Calculated properties

We ran DFT (PBEsol) on TaNa₂CsS₄(100) surface (space group I4̄2m, #121) (t_film = 3.6 Å) and found that its calculated Eg is 2.44 eV.
We ran B1WC on the point defect Zn(Tl) in Tl₂TeS₃ (space group Pnma, #62) (1 out of 8) (remark: doubtful: the k-mesh, or the interpolation on it, may be too coarse) and found that its total spin moment ms of the cell is 0.000 Bohr magnetons and its highest spin magnetic moment among all atomic sites is 0.000 Bohr magnetons.
When CuNbTe₂(001) surface (space group P2₁/m, #11) (t_film = 20.6 Å) is calculated with hybrid DFT (HSE06), the WF is 4.28 eV.
We ran TM on a neutral O interstitial in Sc4Ru3Si (space group P4/mmm) (32-atom cell, from the pure elements) (remark: doubtful: it includes the strain energy of another functional's geometry) and found that its formation energy is -3.30 eV.
When the point defect Ta(Mo) (8-fold site) in CoMo₃V₄ (space group P4/mmm, #123) (1 out of 12) is calculated with DFT (r2SCAN), the lattice parameter a is 3.040 Å, the cell parameter along the c axis is 11.99 Å, the average nearest-neighbor distance at the 8-coordinate dopant site is 2.685 Å and the relative change in volume per atom is 0.561 %.
We ran DFT (PBEsol) on Ag₂SiSSe₂ (space group Cmc2₁, #36) and found that its volume is 22.5 Å3/atom.
We ran DFT (PBEsol) on Ni₅Pd₂Co (space group Immm, #71) (remark: without LO-TO splitting) and found that its highest phonon wavenumber at q = 0 (without LO–TO splitting) is 294 1/cm.
When the point defect In(Ag) in Ag₃Pt (space group Pm3̄m, #221) (1 out of 24) is calculated with optPBE-vdW, the density of states within about 0.4 eV of the Fermi energy is 0.262 states/eV per atom.
We ran r2SCAN+SOC on AlAg₆(112̄0) surface (space group R3̄, #148) (t_film = 7.6 Å) and found that its calculated Eg is 0.00 eV.
We ran MS-PBEl on Pt₅RhY₂ (space group Pbam, #55) and found that its density of states within about 0.4 eV of the Fermi energy is 0.737 states/eV per atom.
We ran MACE-MPA-0 (machine-learned potential) on Al substituting for Ge (9-fold site) in CuCo2Ge2 (space group P2/c) (1 in 12) and found that its substitution energy is -0.52 eV.
When InCu₃Au₂(101̄0) surface (space group P6̄2m, #189) (t_film = 17.0 Å) is calculated with DFT (r2SCAN) (remark: doubtful: the cells may differ in a second way, such as a distortion that only some of them made, so their differences needn't come from the stated change), the surface energy is 0.88 J m⁻².
We ran HISS on Sn₃Pd₂RuMg₃ (space group P6̄2m, #189) and found that its calculated Eg is 0.00 eV.
When a (100) film of Zr2PtSi2Ge (about 8 Å thick (on the ordered crystal's own axes), with Ta for the outermost Ge) is calculated with HSE12, the calculated Eg is 0.00 eV.
When Ga₂InBAs₄(010) surface (space group Cm, #8) (t_film = 9.8 Å) is calculated with DFT (r2SCAN), the IP is 5.10 eV.
When the point defect Ge(Ga) in GaTa₄Te₄Se₄ (space group F4̄3m, #216) (1 out of 4) is calculated with DFT (r2SCAN), the density of states within about 0.4 eV of the Fermi energy is 0.586 states/eV per atom.
When the (001) surface of AlSn4 (space group Ccce) (6.6 Å film) is calculated with DFT (LDA) (remark: doubtful: it includes the strain energy of another functional's geometry), the surface energy is 0.60 J m⁻².
We ran r2SCAN+rVV10+SOC on AlHf₂(100) surface (space group I4/mcm, #140) (t_film = 16.9 Å) (remark: doubtful: it includes the strain energy of another functional's geometry) and found that its surface energy is 2.40 J m⁻².
We ran DFT (r2SCAN) on InGeI₃ (space group Cmcm, #63) and found that its calculated Eg is 1.78 eV.
We ran vdW-DF3-opt2 on Ga₂Ru₃V₃ (space group R3m, #160) and found that its calculated Eg is 0.00 eV.
We ran DFT (r2SCAN) on the (11-20) surface of V2CGe (space group P63/mmc) (7.4 Å film) and found that its average nearest-neighbor distance ⟨dNN⟩ is 2.114 Å, its slab thickness d between the centres of the outermost atoms is 6.264 Å and its minimum nearest-neighbour distance is 1.932 Å.
When Pd₂Co₅(001) surface (space group C2/m, #12) (t_film = 15.1 Å) is calculated with DFT (r2SCAN), the density of states within about 0.2 eV of the Fermi energy is 0.829 states/eV per atom, the spin polarization near EF is -68.38 % and the highest spin magnetic moment among all atomic sites is 2.111 Bohr magnetons.
When NiCo₂Ru₂Si₁₀(110) surface (space group C2/m, #12) (t_film = 9.1 Å) is calculated with DFT (PBEsol), the calculated Eg is 0.00 eV.
We ran rev-vdW-DF2 on In₃TeF₇ (space group Cm, #8) and found that its calculated density is 4.021 g cm⁻³, its average nearest-neighbor distance ⟨dNN⟩ is 2.213 Å and its avg. distance from Te to its 3 NNs is 2.801 Å.
When IrRu₃Hf₄(100) surface (space group I4/mmm, #139) (t_film = 9.1 Å) is calculated with DFT (r2SCAN), the WF is 4.45 eV.
We ran DFT (PBEsol) on Al₈C₃N₄ (space group R3̄m, #166) and found that its density of states within about 0.4 eV of the Fermi energy is 0.095 states/eV per atom.
We ran hybrid DFT (HSE06) on SnAlO₃(101̄1) surface (space group P3̄1m, #162) (t_film = 10.8 Å) and found that its calculated Eg is 2.70 eV.
We ran HISS on Cd₂Sn₄Te₃S₃ (space group Amm2, #38) (remark: doubtful: the cell and its end members may not have kept one structure) and found that its mixing enthalpy with respect to I4/mmm Sn₂CdS₃ and I4/mmm Sn₂CdTe₃ is 70.58 meV/atom.
When BiRa₂Sb₃O₁₂ (space group C2, #5) is calculated with DFT (r2SCAN), the average electron effective mass is 0.54 mₑ.
We ran hybrid DFT (HSE06) on the point defect Ta(Mo) in MoRb₂OBr₅ (space group I4mm, #107) (1 out of 4) and found that its calculated widest band gap in the vicinity of the Fermi level is 2.437 eV, its calculated highest occupied to lowest unoccupied eigenvalue gap is 2.437 eV, its total spin moment ms of the cell is 3 Bohr magnetons and its highest spin magnetic moment among all atomic sites is 0.481 Bohr magnetons.
We ran r2SCAN+rVV10 on Fe₂Ti₃Zr₆Hf₃Se₄ (space group P31m, #157) and found that its calculated Eg is 0.00 eV.
We ran DFT (PBEsol) on Pd2Ni3PtSi4 (space group Amm2) and found that its density of states within about 0.4 eV of the Fermi energy is 0.191 states/eV per atom, its VRH shear modulus G is 59.50 GPa, its VRH Young's modulus is 162.8 GPa, its ω_max(Γ) of the simulation cell is 427.3 1/cm, its mixing enthalpy with respect to P4/mbm PdNi₂Si₂ and P4/mbm PdPt₂Si₂ is 18.99 meV/atom and its Voigt-Reuss-Hill Poisson ratio ν_VRH is 0.368.